First-principles data

N_O with added F near the a-HfO2/a-In2O3 interface, a-In2O3 side of interface 1, d = 2.3 Å | DFT-r2SCAN (remark: one site in one model; includes a wider rearrangement of the stack; an unsure charge correction; its depth differs with its charge; not checked against measurements) | binding energy relative to interstitial F 5.8 Å into amorphous In2O3, bound positive, Fermi level at the amorphous In2O3 valence band edge: 2.03 eV